First-principles data

TiNb3C2P2 (space group P3m1, No. 156) by DFT (PBEsol) -> cell volume per atom 13.0 Å^3/atom
ordered In0.125Ga0.875Se0.625S0.375 (space group P3m1, No. 156) by HSE06+D3 -> cell volume per atom 24.4 Å^3/atom
β-tantalum heminitride, [1-100] axis strained by +2.4%, remaining dimensions unchanged by rev-vdW-DF2 -> electronic density of states near the Fermi level (within about 0.2 eV) 0.368 states/eV per atom
hcp nickel, +1.5% shear, axes [0001] and [1-100] by r2SCAN+SOC -> net magnetic moment μ 0.70 μB/atom [lab value: unstrained Ni (Fm-3m): saturation moment per atom 0.6 μB (bulk value)]